At the a thermal average over PBEsol's bands (fitted to HSE06's, with spin-orbit coupling) level, Ag₂BeSnS₄ (I-42m, No. 121) shows an electrons' conductivity mass of 0.25 mₑ.